DFT results

Mo_2 cluster on NH2/H-terminated Si(100)-(2×1) (one NH2 and one H per dimer, all NH2 on the same side of the dimer row), lowest energy found, reactions with the surface allowed; rev-vdW-DF2 (remark: the same calculation in r2SCAN+rVV10 missed its lab check; may include a change of the surface itself; an atom lies within the surface; the lowest form lies wholly beneath the top layer; it reacts with the surface, and a lower structure may well be missing); island binding energy per atom with respect to well-separated adatoms (> 0 if bound): 0.65 eV
amorphous In-Ga-Zn-O (In:Ga:Zn = 2:1:3), O atom (neighbours Zn at 1.92 Å (which has 4 O), Ga at 2.07 Å (5 O), Zn at 2.24 Å (5 O), In at 2.30 Å (5 O), In at 2.34 Å (5 O); 2.88 Å from the defect) at an O vacancy (charge +2; the missing O was bonded to 3 In and 1 Zn; nearest metals In at 2.3 Å, In at 2.3 Å, In at 2.4 Å, Zn at 2.8 Å and Zn at 3.3 Å); HSE06 ΔSCF on r2SCAN geometries (remark: not checked against measurements; a learned potential made the glass; without the cell's charged background, about 0.2 eV higher per unit of positive charge); EB(O 1s) − ⟨EB(O 1s, defect-free film)⟩: 0.23 eV
Si0.5Ge0.5(100)-2×1 capped with one Cl per dimer atom, etch step H(g) → H (on its neighbour Si), with the surface's Si-Si parted (the first reaction of H• near the Si-Si back bond of (*GeCl)(*Si)2SiCl), near the site: one Si atom starts bonded to Si at 2.36, Si at 2.36, Si at 2.39, Ge at 2.41 Å, 1.22 nm² cell; HSE06-D3(BJ)//r2SCAN+rVV10 with a ωB97M-V cluster correction (remark: r2SCAN+rVV10 missed its lab check on barriers; another bond may react more easily; one random arrangement of the alloy; semilocal DFT tends to lower or remove radicals' barriers; the saddle may be that of another motion); activation energy Ea, referenced to the adsorbed state: 0.06 eV; transition-state energy relative to the separated reactants: 0.05 eV; activation barrier in the reverse direction: 1.01 eV; max_(i<j) (Ej − Ei) along the reaction path: 0.06 eV
CH3/RuAl(100) (Al termination, CO precoverage 11.2 nm⁻²), 1.07 nm² of surface per periodic cell; optB88-vdW//rev-vdW-DF2 (remark: the same calculation in rev-vdW-DF2 missed its lab check on clean surfaces; the layer rearranges into a higher form than its reference, and a lower one may exist); E_ads (negative if bound): -0.98 eV; ΔE_ads relative to the clean surface (positive = weaker adsorption): 1.41 eV